r²SCAN+rVV10//rev-vdW-DF2 run on AlH3Cl* dissociation to AlH3* + Cl* at the (110) surface of tungsten (remark: the same calculation in rev-vdW-DF2 missed its lab check) finished: activation energy from the adsorbed reactant = 0.53 eV
rev-vdW-DF2 run on CH3C(O)O* dissociation to CH3CO* + O* at the (111) surface of rhodium (remark: this method missed its lab check) finished: activation energy from the adsorbed reactant = 1.09 eV
RPBE//rev-vdW-DF2 run on SiF3N(CH3)2_ads → SiF2N(CH3)2_ads + F_ads on silicon-terminated NiSi2(111) (remark: DFT didn't follow the whole path; the reactant is unbound in this method, so this means little) finished: activation energy from the adsorbed reactant = 0.99 eV
RPBE//rev-vdW-DF2 run on MoO2Br2* dissociation to MoO2Br* + Br* at the (111) surface of molybdenum (remark: the barrier may be too low, as DFT didn't follow the whole path; it probably has a faster way to split) finished: activation energy from the adsorbed reactant = 0.04 eV, transition-state energy relative to the gas-phase reactant = -4.49 eV
rev-vdW-DF2 run on reaction Al(C2H5)(Cp)* → Al(Cp)* + C2H5* on Al-terminated Al3Ti(110) (remark: this method missed its lab check; the saddle has no imaginary mode on a rigid slab) finished: activation energy from the adsorbed reactant = 0.07 eV
RPBE//rev-vdW-DF2 run on CH2CH(ads) → C2H2(ads) + H(ads) on hexagonal MoSi2(10-11) (Si termination) (remark: the saddle has no imaginary mode on a rigid slab; the barrier may be too low, as DFT didn't follow the whole path) finished: activation energy from the adsorbed reactant = 0.94 eV
RPBE//rev-vdW-DF2 run on HF* dissociation into F* and H* on O-covered Ru(0001) (9.8 O atoms nm⁻²), slab cell with a surface area of 1.02 nm² finished: activation energy from the adsorbed reactant = 1.05 eV, Ea of the reverse step, with the products adsorbed apart as the reference = 0.78 eV, transition-state energy relative to the gas-phase reactant = 1.05 eV
RPBE//rev-vdW-DF2 run on elementary step cyclo[CCH2CH2CHCHCH2CH2CH]* → cyclo[CCH2CH2CCHCH2CH2CH]* + H* on the Ir(211) surface finished: activation energy from the adsorbed reactant = 0.38 eV